First-principles data

| crystal | space group | theory | calculated largest E_g near the Fermi energy [eV] | calculated E_gap (HOMO-LUMO) [eV] |
|---|---|---|---|---|
| AuCrS2 | R-3m | LAK | 1.255 | 1.255 |